* Sr2CuNiGeSi in Pmm2, orthorhombic: DFT (LDA) (remark: doubtful: it includes the strain energy of another functional's geometry) energy relative to the composition-weighted average of Sr2Ni2GeSi and Sr2Cu2GeSi in their P4mm forms 25.93 meV per atom
* Sr4Cu3NiGe2Si2 in Fmm2, orthorhombic: DFT (PBEsol) (remark: doubtful: the cell and its end members may not have kept one structure) energy relative to the composition-weighted average of Sr2Ni2GeSi and Sr2Cu2GeSi in their P4mm forms 12.04 meV per atom